First-principles data

Formula, Space group, Method, net magnetization [μ_B/atom]
Ti₅SiB₂, "I4/mcm, tetragonal", r2SCAN, 0.52
C24H36CoN2O8, P1, r2SCAN+rVV10, 0.04
V₂Pd₈Ge, "Immm, orthorhombic", r2SCAN, 0.00
NiFe₃Cr₂(PO₄)₆, "P1, triclinic", r2SCAN+U, 0.00
Mn₂CrTaO₆, "R3, rhombohedral", r2SCAN+U, 0.00
UCr₆P₄, "Pmmn, orthorhombic", r2SCAN, 0.00
Sr2Co2Si2C, C2/m, r2SCAN, 0.00
FeBO₃, "Pnma, orthorhombic", r2SCAN+U, 0.00
Ac3Re2O10, C2/m, r2SCAN, 0.00
Ni₇SnP₂, "I4/mmm, tetragonal", r2SCAN, 0.03
Mn₂Pd₅As, "Pbam, orthorhombic", r2SCAN, 0.00
RbCuPuCl₅, "C2/c, monoclinic", r2SCAN+rVV10, 0.62
ordered Rb₁.₅Na₀.₅FeCl₄, "C2/m, monoclinic", r2SCAN+U+rVV10, 0.00
CuSbF5, C2/c, r2SCAN+U+rVV10, 0.00
Rb₂CeU₂Se₆, "C2/m, monoclinic", r2SCAN+rVV10, 0.55
Sr2LuIrO6, P21/c, r2SCAN, 0.20
Fr₂In(IO₃)₆, "R3̄, rhombohedral", r2SCAN, 0.04
RbPaVO5, C2/c, r2SCAN, 0.12
Yb(OH)₂Cl, "P2₁/m, monoclinic", r2SCAN+rVV10, 0.00
MnAu₃, "P6₃/mmc, hexagonal", r2SCAN, 0.00
MnRh₇, "Fm3̄m, cubic", r2SCAN, 0.00
Na₄PtIn₃O₈, "C2/m, monoclinic", r2SCAN, 0.00
FeAlO4, I41md, r2SCAN+U, 0.00
KCoIrS₃, "P2₁/m, monoclinic", r2SCAN, 0.00